[HISS] Rh₂AgZn₃ in P4/mmm: calculated E_gap = 0.0 eV